First-principles data

Task: estimate the HISS result for self-trapped holes (a peroxide at charge +2) in amorphous Ga2O3 (on atoms within a few Å of an O site at the top of the valence band, originally bonded to Ga at 1.84 Å, Ga at 1.90 Å, Fermi level at the conduction band minimum, against the perfect film) (remark: a learned potential made the glass; not checked against measurements, and a related check on crystals missed; a single hole may be bound too weakly; one site in one model; includes a lasting rearrangement of the glass).
Answer: formation energy in charge state +1 2.79 eV

Q: What does RPBE//rev-vdW-DF2 give for SiH adsorbed on Mo(110) precovered with 6.2 Br per nm² (1.12 nm² cell) (remark: the same calculation in rev-vdW-DF2 missed its lab check on clean surfaces)?
A: The reaction energy of formation from gaseous SiH₄ and gaseous H₂ is -0.58 eV and the weakening of adsorption relative to the clean surface (positive if weaker) is 0.62 eV.